First-principles data

HSE06 predicts that tetragonal LuFe2Si2 in #139 has a D(E) averaged from about 0.2 eV below to about 0.2 eV above EF of 0.574 states/eV per atom. r²SCAN+rVV10 gives NiCuSb2 in P-3m1 a D(E) averaged from about 0.2 eV below to about 0.2 eV above EF of 0.358 states/eV per atom and a Fermi-surface average of vF of 7.712 10⁵ m/s. optB88-vdW gives tetragonal Ca6AuAg (100) in #139 (d_slab = 10.4 Å) a D(E) averaged from about 0.2 eV below to about 0.2 eV above EF of 0.877 states/eV per atom. r²SCAN+D4 gives the (100) surface of In3AsSb2 in C2/m (9.1 Å film) a D(E) averaged from about 0.2 eV below to about 0.2 eV above EF of 0.379 states/eV per atom. HSE12 predicts that rhombohedral Sc3Rh4Cu (10-10) in #166 (d_slab = 5.1 Å) has a D(E) averaged from about 0.2 eV below to about 0.2 eV above EF of 0.272 states/eV per atom. r²SCAN gives rhombohedral Ca2LaN2 (11-20) in #166 (d_slab = 5.5 Å) a D(E) averaged from about 0.2 eV below to about 0.2 eV above EF of 0.310 states/eV per atom. r²SCAN predicts that a (001) thin film of RhPt2 (slab thickness of about 12 Å) has a D(E) averaged from about 0.2 eV below to about 0.2 eV above EF of 1.861 states/eV per atom. PBEsol gives the (010) surface of Ba3TcO6 in C2/m (9.0 Å film) a D(E) averaged from about 0.2 eV below to about 0.2 eV above EF of 0.608 states/eV per atom. HSE06 predicts that hexagonal Ti4InSbN2 (11-20) in #187 (d_slab = 4.7 Å) has a D(E) averaged from about 0.2 eV below to about 0.2 eV above EF of 0.364 states/eV per atom. r²SCAN predicts that the (101) surface of Ba2Sr2Zn in I4/mmm (12.1 Å film) has a D(E) averaged from about 0.2 eV below to about 0.2 eV above EF of 1.399 states/eV per atom. r²SCAN gives SrPtZn in P-6m2 a D(E) averaged from about 0.2 eV below to about 0.2 eV above EF of 0.345 states/eV per atom and a Fermi-surface average of vF of 7.445 10⁵ m/s. SG4 gives a sheet of Hf3S4Te2 in C2/m (1 layer) a D(E) averaged from about 0.2 eV below to about 0.2 eV above EF of 0.161 states/eV per atom.